Calculations on LaGaOSe$_{2}$ (Pbcm, No. 57) with r2SCAN+D3(BJ)-ATM yield a highest Γ-point phonon frequency of the simulation cell of 674.0 cm^-1.